WZ InAs, -0.5% biaxial strain in the (0001) plane | GFN1-xTB (tight binding) | lowest optical phonon at the zone centre (negative if imaginary) 11.33 cm⁻¹
CaCl2-type CaBr2 (Pnnm), +2.4% biaxial strain in the (100) plane | MACE-MPA-0 (machine-learned potential) | lowest optical phonon at the zone centre (negative if imaginary) 16.36 cm⁻¹
praseodymium nickel antimonide (PrNi2Sb2) (No. 139) | PET-OMat-S (machine-learned potential) (remark: not the ground state) | lowest optical phonon at the zone centre (negative if imaginary) -60.10 cm⁻¹
sodium titanium oxide (NaTiO2) (No. 166), on the lattice of NaScO2 | MACE-MPA-0 (machine-learned potential) | lowest optical phonon at the zone centre (negative if imaginary) 131.5 cm⁻¹
barium cadmium fluoride (BaCdF4) (No. 123) | PET-MAD-S 1.6 (machine-learned potential) | lowest optical phonon at the zone centre (negative if imaginary) 88.42 cm⁻¹
In2NSb (No. 156) | DFT-LDA | lowest optical phonon at the zone centre (negative if imaginary) 34.17 cm⁻¹
Ru3Co6Ag5 (P3m1) | SevenNet-0 (machine-learned potential) | lowest optical phonon at the zone centre (negative if imaginary) 12.54 cm⁻¹
Cd4Zn2S5Te (No. 156) | GGA-PBE | lowest optical phonon at the zone centre (negative if imaginary) 25.14 cm⁻¹
Sn (P63/mmc) | GFN1-xTB (tight binding) | lowest optical phonon at the zone centre (negative if imaginary) 24.29 cm⁻¹
Ge2ZrSnO6 (No. 123) | DFT-LDA | lowest optical phonon at the zone centre (negative if imaginary) -269.9 cm⁻¹ | mean electronic relative permittivity 7.903
gallium nitride (GaN), +2% biaxial strain in the (0001) plane | PET-MAD-S 1.6 (machine-learned potential) | lowest optical phonon at the zone centre (negative if imaginary) 143.7 cm⁻¹
Al4P2AsSb (No. 111), -1.2% uniaxial strain along [110] | GGA-PBE | lowest optical phonon at the zone centre (negative if imaginary) 86.26 cm⁻¹